At the r2SCAN level, Gd on C's site in 3C-SiC (space group F-43m) (remark: a lower state may be missing; the spin is unsure) shows a N_unpaired (excluding 4f, q = 0) of 1.

At the r2SCAN level, Gd on Ta's site in B-Ta2O5 (space group C2/c) shows a N_unpaired (excluding 4f, q = 0) of 0.0, a N_unpaired (excluding 4f, q = -1) of 1 and a N_unpaired (excluding 4f, q = -2) of 0.0.

According to r2SCAN, a substitutional calcium impurity at the dysprosium site in C-type Dy2O3 (site 8a, first coordination shell 6 × O, average site–O distance 2.28 Å) has a N_unpaired (excluding 4f, q = 0) of 1 and a N_unpaired (excluding 4f, q = -1) of 0.0.

According to r2SCAN, Gd on Zr's site in PbZrO3 (space group Pbam) has a N_unpaired (excluding 4f, q = 0) of 1 and a N_unpaired (excluding 4f, q = -1) of 0.0.

According to r2SCAN, a substitutional gadolinium impurity at the aluminum site in zinc-blende AlAs (space group F-43m, #216) has a N_unpaired (excluding 4f, q = +1) of 1 and a N_unpaired (excluding 4f, q = 0) of 0.0.

According to r2SCAN, a substitutional gadolinium impurity at the magnesium site in B1 MgO has a N_unpaired (excluding 4f, q = +1) of 0.0 and a N_unpaired (excluding 4f, q = 0) of 1.